According to HSE06+BSE, SrO4Br2 (Ccce) has an Eb (lowest direct exciton) of 2.157 eV.
According to HSE06+BSE, SrSO4 (I4_1/amd) has an Eb (lowest direct exciton) of 1.200 eV and a refractive index at 589 nm including excitonic effects of 1.692. In the lab, SrSO4 (celestine) shows a refractive index of 1.624 (at 589 nm, orthorhombic).
At the HSE06+BSE level, CsYLuF7 (Amm2) (in the CsLuScF7 lattice) (remark: doubtful) shows an Eb (lowest direct exciton) of 3.769 eV, an EX (lowest bright state) of 5.716 eV and a refractive index at 589 nm including excitonic effects of 1.591.
According to HSE06+BSE, BaTa2O6 (P-31m) (+1.6% (0001) biaxial strain) has an Eb (lowest direct exciton) of 1.053 eV, an EX (lowest bright state) of 4.763 eV and a refractive index at 589 nm including excitonic effects of 2.096.